Calculated properties

HSE06 on r²SCAN geometries predicts that an O atom (bonded to 2 In and 1 Zn; 3.94 Å from the defect) at an O vacancy holding one H (charge +1; as H on metal; the missing O was bonded to 2 In and 1 Ga; nearest metals Ga at 1.7 Å, In at 2.0 Å, In at 2.4 Å, Ga at 3.3 Å and Zn at 3.8 Å) in amorphous InGaZnO4 of low density (4.75 g/cm³) (remark: such values missed their lab check; a learned potential made the glass) has a ¹⁷O NMR quadrupolar coupling parameter C_Q of 4.45 MHz.